DFT results

According to HSE, CdCu₂GeSe₃S (space group Cm) has a calculated smallest valence-to-conduction band separation at the same k-point of 1.05 eV. At the HSE level, chalcopyrite silver gallium sulfide (space group I-42d) shows a calculated smallest valence-to-conduction band separation at the same k-point of 2.23 eV, a D_calc of 4.61 g/cm3 and an energy relative to the most stable decomposition products of -91 meV/atom. As measured, AgGaS2 (I-42d) has a band gap of 2.6 eV and a density of 4.58 g/cm³.